r²SCAN gives Nb₄Mn₅Al [P4/mmm, no. 123] an elastic constant (C11) of 311 GPa, an elastic constant (C12) of 110 GPa, an elastic constant (C13) of 118 GPa, an elastic constant (C33) of 241 GPa, an elastic constant (C44) of 84.6 GPa and an elastic constant (C66) of 79.4 GPa.
r²SCAN gives Ba₄SnSb [I4₁/amd, no. 141] a field gradient Vzz (Sb) of -0.36 ×10²¹ V/m², a field gradient's asymmetry (Sb) of 0.00, a quadrupole coupling size (Sb) of 4.79 MHz and a highest NQR line (Sb) of 1.44 MHz.